Simulation summary

crystal	space group	system	functional	density of states within about 0.2 eV of the Fermi energy [states/eV per atom]	strain energy Es [meV/atom]	average in-plane stress (σxx + σyy)/2 (tensile > 0) [GPa]
BaReO3	P63mc	+1% biaxial strain in the (0001) plane	DFT (PBEsol)	0.480	1.119	1.422